First-principles data

SrBrCl [P2<sub>1</sub>/m] by r2SCAN+rVV10 -> energy separation ΔE to the next valence band 0.00 eV
TlBaSCl [R3m] by r2SCAN+rVV10 -> energy separation ΔE to the next valence band 0.57 eV
CaPb3Br8 [R-3m] by r2SCAN+rVV10 -> energy separation ΔE to the next valence band 0.07 eV
ZrS4Cl6 [P-1] by r2SCAN+rVV10 -> energy separation ΔE to the next valence band 0.07 eV
In<sub>2</sub>Zn<sub>5</sub>S<sub>8</sub> [I-4m2] by r2SCAN -> energy separation ΔE to the next valence band 0.01 eV
dibarium trisilicate [P2<sub>1</sub>/c] by r2SCAN -> energy separation ΔE to the next valence band 0.00 eV
lead barysilite (Pb<sub>3</sub>Si<sub>2</sub>O<sub>7</sub>) by r2SCAN -> energy separation ΔE to the next valence band 0.00 eV
tritin tetroxide [Pbam] by r2SCAN -> energy separation ΔE to the next valence band 0.00 eV
Sn<sub>2</sub>Rh<sub>2</sub>TiZrLi<sub>2</sub> [P-4m2] by r2SCAN -> energy separation ΔE to the next valence band 0.03 eV
KLiS2O7 [P-1] by r2SCAN -> energy separation ΔE to the next valence band 0.03 eV
C4H8N6 [P21/c] by r2SCAN+rVV10 -> energy separation ΔE to the next valence band 0.00 eV
calcium thiosilicate [Ama2] by r2SCAN -> energy separation ΔE to the next valence band 0.06 eV
Nb2FePdSn2 [I-42d] by r2SCAN -> energy separation ΔE to the next valence band 0.00 eV
TaLu<sub>3</sub>O<sub>7</sub> [Cmcm] by r2SCAN -> energy separation ΔE to the next valence band 0.07 eV
C<sub>14</sub>H<sub>10</sub>O<sub>2</sub>N<sub>2</sub>Br<sub>2</sub> [P-1] by r2SCAN+rVV10 -> energy separation ΔE to the next valence band 0.53 eV
C15H10ClFO [P-1] by r2SCAN+rVV10 -> energy separation ΔE to the next valence band 0.22 eV
C<sub>8</sub>H<sub>7</sub>F<sub>3</sub>O<sub>6</sub>PbS [P-1] by r2SCAN+rVV10 -> energy separation ΔE to the next valence band 0.17 eV
Ag<sub>2</sub>SrO<sub>4</sub> [I4<sub>1</sub>/a] by r2SCAN -> energy separation ΔE to the next valence band 0.00 eV
C<sub>14</sub>H<sub>12</sub>N<sub>2</sub>O<sub>5</sub>S [P2<sub>1</sub>] by r2SCAN+rVV10 -> energy separation ΔE to the next valence band 0.00 eV
lanthanum fluorosulfide [P6<sub>3</sub>/mmc] by r2SCAN -> energy separation ΔE to the next valence band 0.00 eV
C<sub>18</sub>H<sub>16</sub>O<sub>4</sub>S<sub>2</sub> [P-1] by r2SCAN+rVV10 -> energy separation ΔE to the next valence band 0.23 eV
RbLi2ScBr6 [R-3] by r2SCAN+rVV10 -> energy separation ΔE to the next valence band 0.00 eV
indium oxide [R-3] by r2SCAN -> energy separation ΔE to the next valence band 0.00 eV
Ti<sub>3</sub>HfBa<sub>4</sub>O<sub>12</sub> [I4mm] by r2SCAN -> energy separation ΔE to the next valence band 0.08 eV